First-principles data

Q: What does r2SCAN give for Mg at the Σ7 (321)[-111] symmetric tilt grain boundary in bcc Mo (substituting for Mo, 2.69 solute atoms per nm²)?
A: The minimum Mg-Mo distance is 2.76 angstrom, the Bader charge on the magnesium solute is 1.56 e and the Δδ_n (normal expansion, relative to clean GB) is 0.04 angstrom.